DFT results

compound; space group; case; observed; functional; remark; result
Cu2SnWO6; R-3, no. 148; -; -; DFT (PBEsol); doubtful; hole effective mass (harmonic mean over directions) 4.083 m₀
Th2Au; I4/mcm, no. 140; -; a = 7.462, c = 5.989 Å (C16); DFT (r2SCAN); -; "a 7.470 Å; unit cell dimension c 6.015 Å; density 13.08 g/cm3; average nearest-neighbor distance 3.131 Å"
KBaFeO3; Cmce, no. 64; -; -; DFT (r2SCAN); -; net magnetic moment μ 0.00 Bohr magnetons per atom
Ca3Zn6As3BiP2; P31m, no. 157; +1.6% axial strain along [11-20] at fixed cross-section; -; HSEsol; -; calculated bandgap energy 0.90 eV